Computed values

According to GGA-PBE, monoclinic ordered In0.5Ga0.5P (Cm, monoclinic) (+0.75% uniaxial strain parallel to [100]) has a lattice constant a of 15.14 Å, a lattice constant b of 4.034 Å, a lattice constant c of 9.658 Å, a density of 4.325 g/cm³, a mean distance to the nearest neighbour of 2.438 Å and a shortest distance from P to its first shell of neighbours of 2.361 Å.